Compound, Case, Method, Remark, Initial-state O 1s binding-energy shift (relative to its element's mean in the defect-free film) [eV], Initial-state O 1s binding-energy shift (relative to the same atom without the defect) [eV]
InGaZnO4 quenched into the amorphous state at 270 K ps⁻¹, "O atom (bonded to 2 In and 2 Ga; 3.16 Å from the defect) at an O vacancy holding one H (charge -1; as H on metal; the missing O was bonded to 2 In and 1 Ga; nearest metals Zn at 1.7 Å, In at 2.0 Å, In at 2.5 Å, Zn at 3.0 Å and Ga at 3.5 Å)", r2SCAN, "not checked against measurements; a learned potential made the glass; it may ionize in a larger cell; metals trap two of the electrons, and in HSE06 such forms are almost never as stable as charge +1; without the cell's charged background, about 0.2 eV higher per unit of positive charge; with the core hole its sign may differ", 0.51, 0.06